When monoclinic Na2Cu(SO4)2·6H2O (P2_1/c) is calculated with r²SCAN, the ΔEf is -1.30 eV per atom.
We ran r2SCAN+U on monoclinic BaWF7 (P2_1/c) and found that its hole effective mass at 13 degrees from the direction perpendicular to the ab plane is 36 m0.
When RbLiPuS3 (P21/m) is calculated with r2SCAN+rVV10 shifted to the HSE06 gap, the theoretical E_onset − Eg is 0.09 eV, the E_onset (direct absorption, α = 10/μm) is 2.63 eV, the linear absorption coefficient (direct transitions, 589 nm) is 7.4 per μm and the ideal PCE at 0.5 μm absorber thickness (direct transitions only) is 24.9 %.
We ran r²SCAN on the 193Ir Mössbauer spectrum of tetragonal BaIrCuGa2 (P4/mmm) and found that its chemical isomer shift of Ir relative to iridium metal is 0.54 mm/s.